DFT results

CuS2O7 (space group P-1) by r2SCAN shifted to the HSE06 gap -> refractive index at 589 nm (at 42° from a) 1.57, refractive index at 589 nm (at 27° from b) 1.61, refractive index at 589 nm (at 43° from c) 1.67
PbTaF7 (space group P2_1/m) by r2SCAN shifted to the HSE06 gap + SOC -> refractive index at 589 nm (along b) 1.71, refractive index at 589 nm (at 9° from a) 1.71, refractive index at 589 nm (nearly perpendicular to the ab plane) 1.73
La2OS2 (space group Pnma) by r2SCAN shifted to the HSE06 gap -> refractive index at 589 nm (along a) 2.37, refractive index at 589 nm (along b) 2.48, refractive index at 589 nm (along c) 2.49
TlPbRhF6 (space group P-31c) by r2SCAN shifted to the HSE06 gap -> refractive index at 589 nm (across c) 1.76, refractive index at 589 nm (along c) 1.72